Crystal, Space group, Method, Volume [Å3/atom]
Mo-Rh compound MoRh, "P4/mmm, no. 123", DFT (PBEsol), 14.3